compound & space group & system & functional & remark & result \\
\hline
clean Nb(110) surface after uptake of 19.6 S atoms/nm² & - & simulation cell with a 0.92 nm² cross-section parallel to the surface & r²SCAN+rVV10 & a rebuilt layer, which a real surface needn't reach; this method missed its lab check on level shifts & work function 4.84 eV; change in work function from the unmodified surface 0.15 eV \\
clean Pd(111) surface after uptake of 7.6 Cl atoms/nm² & - & simulation cell with a 0.79 nm² cross-section parallel to the surface & RPBE//r²SCAN+rVV10 & its electronic state is in doubt; r2SCAN+rVV10 missed its lab check on level shifts; r2SCAN+rVV10's magnetism here may be an artefact & work function 5.93 eV; change in work function from the unmodified surface 0.91 eV \\
initially bare Ru(10-10), after adsorbing 13.1 S per nm² & - & 0.92 nm² cell & rev-vdW-DF2//r²SCAN+rVV10 & a rebuilt layer, which a real surface needn't reach; r2SCAN+rVV10 missed its lab check on level shifts; r2SCAN+rVV10's magnetism here may be an artefact & work function 5.40 eV; change in work function from the unmodified surface 0.39 eV \\
Rh & No. 225 & free-standing 3.95 nm thick (111) film, 18-atomic-layer-thick film & RPBE on rescaled r²SCAN geometries & this method missed its lab check on elements' work functions & work function 4.95 eV \\
clean Mo(100) surface after uptake of 2.5 Br atoms/nm² & - & simulation cell with a 0.79 nm² cross-section parallel to the surface & rev-vdW-DF2//r²SCAN+rVV10 & r2SCAN+rVV10 missed its lab check on level shifts; r2SCAN+rVV10's magnetism here may be an artefact & work function 4.31 eV; change in work function from the unmodified surface -0.05 eV \\